Task: estimate the r2SCAN meta-GGA result for CuInLa$_2$S$_5$ (Pnma).
Answer: zz component of the Cu electric-field-gradient tensor in its principal axis system 3.49 ×10²¹ V/m², EFG asymmetry (Cu) 0.54, unsigned quadrupole coupling constant (QCC) of Cu 18.6 MHz, frequency of the uppermost Cu NQR line 9.73 MHz, zz component of the In electric-field-gradient tensor in its principal axis system 4.02 ×10²¹ V/m² and EFG asymmetry (In) 0.31

Q: What does r2SCAN+rVV10 give for AsCeNpO (P2$_1$)?
A: The zz component of the As electric-field-gradient tensor in its principal axis system is 3.30 ×10²¹ V/m², the EFG asymmetry (As) is 0.81, the unsigned quadrupole coupling constant (QCC) of As is 24.8 MHz, the frequency of the uppermost As NQR line is 13.7 MHz, the zz component of the O electric-field-gradient tensor in its principal axis system is -0.76 ×10²¹ V/m² and the EFG asymmetry (O) is 0.91.

Q: What does r2SCAN meta-GGA give for BiPtGaO6 (P-31c)?
A: The zz component of the Bi electric-field-gradient tensor in its principal axis system is -7.02 ×10²¹ V/m², the EFG asymmetry (Bi) is 0.00, the unsigned quadrupole coupling constant (QCC) of Bi is 71.6 MHz, the frequency of the uppermost Bi NQR line is 11.9 MHz, the zz component of the Ga electric-field-gradient tensor in its principal axis system is 1.54 ×10²¹ V/m² and the EFG asymmetry (Ga) is 0.00.

Q: What does r2SCAN+rVV10 give for Cs$_2$Mg$_3$Te$_4$ (Ibam)?
A: The zz component of the Cs electric-field-gradient tensor in its principal axis system is 1.82 ×10²¹ V/m², the EFG asymmetry (Cs) is 0.08, the unsigned quadrupole coupling constant (QCC) of Cs is 0.151 MHz, the frequency of the uppermost Cs NQR line is 0.032 MHz, the zz component of the Te electric-field-gradient tensor in its principal axis system is -8.23 ×10²¹ V/m² and the EFG asymmetry (Te) is 0.38.

Q: What does r2SCAN+rVV10 give for MnCl6F2 (C2/m)?
A: The zz component of the Mn electric-field-gradient tensor in its principal axis system is -1.78 ×10²¹ V/m², the EFG asymmetry (Mn) is 0.08, the unsigned quadrupole coupling constant (QCC) of Mn is 14.2 MHz, the frequency of the uppermost Mn NQR line is 4.26 MHz, the zz component of the F electric-field-gradient tensor in its principal axis system is 10.9 ×10²¹ V/m² and the EFG asymmetry (F) is 0.64.

Q: What does r2SCAN meta-GGA give for Au$_5$Cu$_4$Ga$_2$ (C2/m)?
A: The zz component of the Ga electric-field-gradient tensor in its principal axis system is -2.14 ×10²¹ V/m², the EFG asymmetry (Ga) is 0.70, the unsigned quadrupole coupling constant (QCC) of Ga is 8.83 MHz and the frequency of the uppermost Ga NQR line is 4.76 MHz.

Q: What does r2SCAN meta-GGA give for Mg$_3$Ru$_2$Y$_2$ (C2/m)?
A: The zz component of the Y electric-field-gradient tensor in its principal axis system is 5.74 ×10²¹ V/m², the EFG asymmetry (Y) is 0.53, the zz component of the Ru electric-field-gradient tensor in its principal axis system is 3.99 ×10²¹ V/m², the EFG asymmetry (Ru) is 0.05, the unsigned quadrupole coupling constant (QCC) of Ru is 44.3 MHz and the frequency of the uppermost Ru NQR line is 13.3 MHz.

Q: What does r2SCAN meta-GGA give for Ga$_3$Sc$_2$Zn (Fmmm)?
A: The zz component of the Zn electric-field-gradient tensor in its principal axis system is 4.88 ×10²¹ V/m², the EFG asymmetry (Zn) is 0.03, the unsigned quadrupole coupling constant (QCC) of Zn is 14.4 MHz and the frequency of the uppermost Zn NQR line is 4.32 MHz.